First-principles data

- BaCu2Si in P6_3/mmc: GGA-PBEsol mean density of states in a window of roughly ±0.2 eV centred on EF 0.394 states/eV per atom
- MnFe4Al3 in P4/mmm, substitutional zinc impurity at the aluminum site (ZnAl) (8-fold site), 1/12 substitution: r2SCAN meta-GGA mean density of states in a window of roughly ±0.4 eV centred on EF 0.956 states/eV per atom, spin polarization near the Fermi level -36.99 %, net magnetic moment of the simulation cell (spin only) 28.98 Bohr magnetons, largest local magnetic moment (spin contribution) 2.037 Bohr magnetons
- As4Se3O4 in Amm2: r2SCAN+rVV10 (remark: doubtful: it includes the strain energy of another functional's geometry) E_f -0.43 eV atom⁻¹
- MgCdSSe(11-20) surface in P3m1, 10.4-Å-thick slab: HSE06 hybrid DFT CBM depth below vacuum 3.60 eV
- LaSnO(100) surface in P4/nmm, 8.1-Å-thick slab: GGA-PBEsol mean density of states in a window of roughly ±0.2 eV centred on EF 0.244 states/eV per atom
- Bi2SSeI2, substitutional tellurium impurity at the iodine site (TeI) (site 2 of 2) in a sheet, 1/12 substitution: r2SCAN+D3(BJ) (remark: doubtful) IP 6.31 eV
- SrTeO4 in P2/c, (010) surface, 12.1 Å film: PBEsol+D3 (remark: doubtful: it includes the strain energy of another functional's geometry) E_surf 0.69 J/m^2
- TiIr2RhAl4 in R-3m: PBEsol+DMFT (remark: not the ground state) maximum PM-phase persistent d-shell moment 0.831 Bohr magnetons, largest instantaneous d-shell magnetic moment 1.804 Bohr magnetons, quasi-particle mass in units of the bare band mass 1.497
- Sc5Pt4Sn in P4/mmm, substitutional titanium impurity at the scandium site (TiSc) (site 3 of 3), 1/20 substitution: r2SCAN meta-GGA (remark: doubtful) substitutional energy 1.12 eV
- TiSn3S6Se2 in R-3m, neutral sulfur-site vacancy (VS), periodic cell with 24 atoms: r2SCAN meta-GGA avg. 1NN radial relaxation around the defect (+ outward, − inward) 0.171 Å, largest displacement of a host atom 0.527 Å
- SiO2 (silica) in C2/c, substitutional iridium impurity at the silicon site (IrSi) (site 2 of 2), 1/18 substitution: DFT-LDA calculated energy gap between occupied and unoccupied states 0.566 eV
- Ti2Se3(10-11) surface in R-3c, 10.3-Å-thick slab: r2SCAN meta-GGA CBM depth below vacuum 5.04 eV
- LiCuAl2Se4 in I-42m, substitutional germanium impurity at the aluminum site (GeAl), 1/8 substitution: MACE-MPA-0+D3(BJ) (machine-learned potential) substitutional energy 2.04 eV
- perovskite sodium iron trifluoride(100) surface, 5.7-Å-thick slab: HSE06 hybrid DFT CBM depth below vacuum 2.04 eV
- Sr3Al2Si2 in Immm: HSEsol calculated band-gap energy 0.00 eV
- ScSbSeTe2, 2D sheet: N12 CBM depth below vacuum 3.98 eV